Computed values

clean Ru(0001) compared with amorphous HfO2 with an OH density of 6.7 nm⁻², initial uptake of tetrakis(dimethylamido)hafnium after the inhibitor diethyl sulfide (100 Pa; a layer with a one-molecule gap in each cell wherever it stays), precursor at 10 Pa
functional: transition-state theory on r2SCAN+rVV10 (no better than guessing on published processes)
remark: this method missed its lab check on sticking probabilities; first steps on ideal surfaces, not a film's selectivity; one patch of a glass that a learned potential made; the limits are for a further step that takes 1 s or no time; this approach missed its lab check on selectivity; uptake on Ru(0001) is rough
lower bound on the uptake rate on Ru(0001) relative to that on HfO2 at 150 °C, as log10: -3.4
lower bound on the uptake rate on Ru(0001) relative to that on HfO2 at 250 °C, as log10: -4.8
lower bound on the uptake rate on Ru(0001) relative to that on HfO2 at 350 °C, as log10: -5.7
upper estimate of log10 of the uptake rate on Ru(0001) relative to HfO2 at 150 °C: -0.3
upper estimate of log10 of the uptake rate on Ru(0001) relative to HfO2 at 250 °C: -2.1
upper estimate of log10 of the uptake rate on Ru(0001) relative to HfO2 at 350 °C: -3.4

gas-phase reaction Sn(NMe2)(OiPr)3 → Sn(NMe2)(OiPr)2 + OiPr
functional: PBE0-D3(BJ)
Sn-L bond length in the reactant (L = leaving ligand, bound through O): 1.962 Å
total Wiberg-Mayer bond index to the leaving ligand: 0.71
relaxed force constant of the bond that breaks: 302 N/m
q_Bader(LG), reactant (LG = leaving group): -0.62 e
ΔE_elec for dissociation into unrelaxed fragments: 322 kJ mol⁻¹

3C-SiC, substitutional Se on the C site, charge +2, no free-carrier scattering, 1e20 defects/cm³, 300 K, relaxation-time approximation
functional: r2SCAN + T-matrix and Boltzmann transport
remark: this method missed its lab check on dopants that give free carriers; the defect's scattering is probably a little low; may not be converged in the phonon mesh
upper cutoff frequency for 50% of the cumulative phonon thermal conductivity: 2.0 THz
phonon mean free path at 50% cumulative thermal conductivity: 2600 nm

Si(110):H with one Si–H bond per top-layer atom, MoO2Cl2 adsorbed, 1.25 nm² cell
functional: optB88-vdW//r2SCAN+rVV10
remark: not checked against measurements
molecular E_ads, negative for exothermic adsorption: -0.45 eV

MoSi2(10-11) surface reaction MoO2Br* → MoO2* + Br* (hexagonal crystal structure, Si-terminated slab)
functional: optB88-vdW//rev-vdW-DF2
remark: the same calculation in rev-vdW-DF2 missed its lab check
activation barrier relative to the adsorbed reactant: 0.58 eV

an isolated pair of neutral Cl and Ba atoms, lowest electronic state found, classical scattering by the repulsive part of the potential, Ba striking Cl at rest, by laboratory energy
functional: scalar-relativistic r2SCAN
remark: not checked against measurements
elastic stopping cross section at 487 eV: 780 eV Å²
elastic stopping cross section at 1462 eV: 1380 eV Å²
elastic stopping cross section at 4874 eV: 2240 eV Å²
elastic stopping cross section at 14621 eV: 3240 eV Å²

reaction 3/2 Al(C2H5)3(g) + 1/2 [RhCl(CO)2]2(g) → RhAl(s) + 1/2 Al(C2H5)Cl2(g) + 2 C2H4(g) + 2 C2H6(g) + 2 CO(g)
functional: ωB97M(2) with measured sublimation enthalpies and rev-vdW-DF2's formation energy of the solid
remark: the same calculation in ωB97M-V missed its lab check
enthalpy change of the reaction at 298 K: -1.85 eV

Ni(CO)4 adsorbed on the mixed aluminum/nickel-terminated (110) face of NiAl already covered with 6.4 CO species per square nanometer, 0.94 nm² cell
functional: optB88-vdW//rev-vdW-DF2
remark: the same calculation in rev-vdW-DF2 missed its lab check on clean surfaces; it binds differently on the clean surface
change in adsorption energy relative to the clean surface (positive = weaker binding): 0.07 eV

dissociation of adsorbed CH3NCH into adsorbed CH3NC and an adsorbed H atom on Si-terminated MnP-type RhSi(011) (axes b < a < c)
functional: harmonic transition-state theory on r2SCAN+rVV10//rev-vdW-DF2
remark: the same calculation in rev-vdW-DF2 missed its lab check on barriers
log10 k_fwd (s⁻¹) at 200 °C: 0.6
log10 k_fwd (s⁻¹) at 300 °C: 2.8
log10 k_fwd (s⁻¹) at 400 °C: 4.4
log10 of the reverse rate coefficient in s⁻¹ per surface site at 300 °C, for unit coverages of the reacting species: 8.2

gas-phase bond fission of SiHFClI yielding SiFClI + H
functional: ωB97M-V//ωB97X-D3(BJ)
remark: not checked against measurements
bond strength (BDE, 0 K): 3.88 eV

wurtzite GaN with Sc on 20.8% of the cation sites, stress-free, one quasi-random Ga38Sc10N48 cell
functional: r2SCAN+rVV10
cell volume per cation: 23.77 Å^3
c-to-a ratio: 1.600
mean wurtzite u value: 0.3817

gas-phase reaction HfCpCl3 + Si(NH2)(OSiH3)3 → Hf(NH2)Cl3 + Si(OSiH3)3(cyclo[CHCHCHCHCH]), second reactant: a molecular model of an amino group on oxide; surface modeled: silicon oxynitride
functional: transition-state theory with Eckart tunneling on PW6B95-D3(BJ)//ωB97X-D3(BJ)
remark: not checked against measurements; another of the model's groups binds in the highest saddle, which may lie too low
decadic logarithm of the reaction rate constant in cm³ per molecule per second at 100 °C in the high-pressure limit: -32.7
decadic logarithm of the reaction rate constant in cm³ per molecule per second at 200 °C in the high-pressure limit: -29.8
decadic logarithm of the reaction rate constant in cm³ per molecule per second at 300 °C in the high-pressure limit: -27.8
decadic logarithm of the reaction rate constant in cm³ per molecule per second at 400 °C in the high-pressure limit: -26.4

gas-phase reaction SnMe(NMe2)3 → Sn(NMe2)3 + Me
functional: a collision-limit estimate on PBE0-D3(BJ)
remark: not checked against measurements
log10 of an upper bound on the high-pressure rate constant in s⁻¹ at 200 °C: -9.2
log10 of an upper bound on the high-pressure rate constant in s⁻¹ at 300 °C: -4.4
log10 of an upper bound on the high-pressure rate constant in s⁻¹ at 400 °C: -1.0

Si dangling bond back-bonded to three Si atoms near the HfO2/Si(001) interface, 0.6 Å into the Si from interface 1, the upper (001) face of Si against HfO2, total charge 0, reaction: Si-H → bare Si + H in a nearby bond
functional: HSE06
remark: one path at one site in one model; this method missed its lab check
barrier for the forward reaction: 2.40 eV

intermediate in the aqueous cleavage of the Si-N bond of Si(OH)3-NH2 (a cluster model of silicon nitride) by H2SO4, 3 further explicit waters, etchant at 1 mol/L, its parts already together, associative path; at this point: adduct
functional: ωB97M-V/SMD//B3LYP-D4
Si–N(leaving group) Wiberg bond index: 0.44
central Si atomic charge (IAO): 1.86 e
intrinsic atomic orbital (IAO) charge of the departing nitrogen: -0.76 e

amorphous In-Ga-Zn oxide (In:Ga:Zn = 2:1:2), O atom (bonded to 2 In and 1 Zn at 2.02 to 2.14 Å), defect-free, quenched sample 2
functional: r2SCAN
remark: such values missed their lab check; a learned potential made the glass
¹⁷O QCC (C_Q): 5.57 MHz
η (EFG): 0.32

reaction between adsorbed CH and one oxygen adatom giving adsorbed OH and a carbon adatom on the (111) face of rhodium
functional: r2SCAN+rVV10//rev-vdW-DF2
remark: the same calculation in rev-vdW-DF2 missed its lab check; the slab's lower magnetic state isn't used
Ea relative to separately adsorbed reactants: 1.93 eV

amorphous-phase Al2SiO5, reaction Si-O + NH3 → Si-NH2 + H-O of one molecule with one Si-O bond, at one 1.61 Å bond picked as typical, with the attacked Si bonded to 4 O, and the leaving O to 1 Si and 1 Al at an angle of 150° to the bond
functional: rev-vdW-DF2 on r2SCAN+rVV10 geometries
remark: the same calculation in r2SCAN+rVV10 missed its lab check on reaction energies; a learned potential made the glass; other bonds change too; the search is unsure in glasses with a metal; the attacked bond doesn't fully break
reaction energy relative to the gas-phase molecule and the pristine glass (negative = exothermic): 1.59 eV

atomic O adsorbed on W(110), with half a layer of O in threefold hollows (2×1), coverage 0.88 per nm²
functional: vdW-DF2
remark: not checked against measurements; a bond of the surface opens
binding energy to the surface (negative if bound): -6.35 eV
adsorption energy relative to ½ O2: -3.66 eV

reduced-density amorphous InGaZnO4 (ρ = 4.75 g cm⁻³), O atom (bonded to 2 In, 1 Ga and 1 Zn; to 2 In and 1 Zn without the defect; 3.03 Å from the defect) at interstitial H (charge -1; as a hydroxyl; nearest metals Zn at 2.4 Å, In at 2.7 Å, Ga at 3.0 Å, Zn at 3.4 Å and Zn at 4.0 Å)
functional: r2SCAN
remark: such values missed their lab check; a learned potential made the glass; metals trap two of the electrons, and in HSE06 such forms are almost never as stable as charge +1; includes a lasting rearrangement of the glass
¹⁷O QCC (C_Q): 3.70 MHz
η (EFG): 0.34

HfO2 film on the GaN(0001) substrate, Hf atom (bonded to 4 O at 2.03 to 2.25 Å and 1 N at 2.21 Å; 1.1 Å into the amorphous HfO2 from the interface at the N face (000-1) of GaN) in a stack
functional: HSE06 ΔSCF
remark: atoms' shifts narrowly missed their lab check; one small model of the interface; the frozen core made Hf's shifts 21% too large in test molecules
core-level shift (CLS) of Hf 4f from its mean binding energy at interior sites of the amorphous HfO2: 0.42 eV

metathesis reaction WOF4 + Si2H6 → WH(O)F3 + SiH3SiH2F in the gas phase
functional: PW6B95-D3(BJ)//ωB97X-D3(BJ) (ωB97X-V for some structures)
remark: not checked against measurements
activation enthalpy at 298 K relative to the separated reactants on the singlet surface: 73.2 kJ mol⁻¹

In-Ga-Zn oxide (amorphous, 1:4:1 metal atomic ratio), Zn atom (bonded to 4 O at 1.90 to 1.98 Å), defect-free, quenched sample 2
functional: r2SCAN
remark: such values missed their lab check; a learned potential made the glass
⁶⁷Zn quadrupole coupling constant (C_Q): 14.4 MHz
η (EFG): 0.88

dehydrated surface of amorphous SiO2 bearing strained, exposed Si centers and 1.4 free OH groups per square nanometer, reaction SiH3Me → SiH2Me* + H* (opening one of the surface's Si-O bonds; SiH3Me = methylsilane), 1.45 nm² cell
functional: r2SCAN+rVV10
remark: this method missed its lab check on barriers; one patch of a glass that a learned potential made; the slab has a lower form
activation barrier relative to the adsorbed state: 0.23 eV
ETS relative to the separated reactants: -0.18 eV